DFT results

crystal & system & method & remark & result \\
\hline
freestanding (010)-oriented HfO2 thin film 6 cation layers thick, cut from the ferroelectric orthorhombic Pca2_1 phase & c as the polar axis, biaxial strain of -1.5%, no adsorbates & PBEsol on r2SCAN+rVV10 geometries & not checked against measurements & surface energy σ (mean of both faces, relative to the equally strained crystal) 2.1 J m-2; total energy minus that of the strain-free bulk P21/c structure 625.7 meV per cation; bulk energy change from the unstrained monoclinic (P21/c) phase to the parent crystal at the slab's strain 80.1 meV per cation; absolute vacuum-level difference between the two surfaces 0.00 eV \\
slab model of the antipolar orthorhombic Pbca Hf0.5Zr0.5O2 (210) surface (free-standing, 12 cation layers) & bare slab with cations ordered in alternating Hf and Zr planes, Miller indices for a 10.0 × 5.2 × 5.1 Å cell & r2SCAN on r2SCAN+rVV10 geometries & not checked against measurements & surface energy σ (mean of both faces) 1.7 J m-2; energy with respect to the bulk monoclinic (P21/c) phase 369.4 meV per cation; total energy of the corresponding bulk phase relative to the bulk m-phase (P21/c) 41.3 meV per cation; absolute vacuum-level difference between the two surfaces 0.19 eV \\